First-principles data

r2SCAN+rVV10 predicts that the surface obtained from bare a-InGaZnO4 by exchanging 6.0 O per nm² for 2 Cl apiece (1.16 nm² slab cell) (remark: a rebuilt layer, which a real surface needn't reach; one patch of a glass that a learned potential made) has an avg. Bader partial charge prior to modification, surface In binding 1 added Cl of 1.92 e, a mean QTAIM (Bader) atomic charge of surface In in the modified surface, 1 added Cl attached of 1.88 e, a starting mean length of the surviving In–O back bonds at surface In to which 1 added Cl will be bonded of 2.130 Å and a mean In–O back-bond length after modification, intact back bonds of surface In bonded to 1 added Cl of 2.129 Å.
GGA-PBEsol gives polar orthorhombic (Pca21) ZrO2 with Y on 3.12% of the cation sites and Nb on 3.12% of the cation sites (stress-free, Zr30YNbO64 SQS supercell, one configuration) (remark: not checked against measurements) an arithmetic mean of the Voigt and Reuss bulk moduli of 203 GPa and a shear modulus (Voigt–Reuss–Hill average) of 102 GPa.
transition-state theory on rev-vdW-DF2//r2SCAN+rVV10 gives the reaction MoO2Cl2 → MoO2Cl* + Cl* at a full inhibitor layer of C6H6 (bound by C6H6 → C6H5* + ½ H2; 2.6 per nm²), less one molecule per cell, on clean (110) facet of Mo (in-plane cell area 1.54 nm², pressure of the gas 10 Pa) (remark: not checked against measurements; with estimated vibrations) a log₁₀ of the forward reaction rate per surface site (s⁻¹) at 400 °C, back reaction ignored of 4.2.
r2SCAN on HSE06 geometries gives interstitial O next to interstitial O in 4H-SiC (space group P63mc) (4H polytype, charge -1, spin 1/2, about C1 symmetry, nucleus: Si with 1 O at 1.81 Å and 4 C at 1.90 to 2.00 Å, 2.0 Å from the atom with the most spin) (remark: this charge is never the stable one) a spin density integrated over the atom's Voronoi cell of 0.010 electrons.
r2SCAN+rVV10 predicts that one HCl molecule in methyl-terminated OSG (SiCOH) with Me/Si = 1.0 (Si22C22O33H66 cell) (guest in the most stable position of one cell, its centre 2.17 Å from the nearest atom of the empty glass, nearest guest–host pair H–O at 1.88 Å) (remark: not checked against measurements; the glass is a bond-switching model) has an E(host + dissolved gas) − E(host) − E(free gas) of -0.35 eV and a zero-point correction to the dissolution energy of 0.06 eV.
HSE gives SrCa2In2Ge (space group No. 63) (r²SCAN geometry, a < b < c setting) a G/A (ballistic) across (001) of 0.106 ×10¹⁵ S/m², a G/A (ballistic) across (100) of 0.381 ×10¹⁵ S/m², a G/A (ballistic) across (010) of 0.0962 ×10¹⁵ S/m², a G/A (ballistic) across (110) of 0.357 ×10¹⁵ S/m², a G/A (ballistic) across (101) of 0.361 ×10¹⁵ S/m² and a G/A (ballistic) across (011) of 0.114 ×10¹⁵ S/m².
r2SCAN+rVV10 gives one H2 molecule in non-crystalline Si3N4 (transition state at a single cell's bottleneck: centre to nearest atom of the empty glass 1.87 Å, ring composition 5 Si and 5 N, shortest guest–glass separation H···N 1.94 Å) (remark: a learned potential made the glass; for the intact gas, which may also react with the glass) a harmonic vibrational frequency of the guest's highest mode with the glass atoms frozen of 4330 cm^-1, a harmonic vibrational frequency of the guest's 2nd highest mode with the glass atoms frozen of 1210 cm^-1, a 3rd highest guest harmonic frequency in the frozen-host approximation of 770 cm^-1, a harmonic vibrational frequency of the guest's 4th highest mode with the glass atoms frozen of 760 cm^-1 and a harmonic vibrational frequency of the guest's 5th highest mode with the glass atoms frozen of 730 cm^-1.
r²SCAN predicts that As on S's site in zinc-blende CdS (space group F-43m) (remark: this charge state isn't settled) has a Q_Bader(As), q = +1 of -0.30 e.